Simulation summary

[TM] Ta2VSiC4 (P3m1): calculated band-gap energy = 0.00 eV
[HSE06] SnTe2 (tin ditelluride) (Pnnm, orthorhombic): calculated band-gap energy = 0.00 eV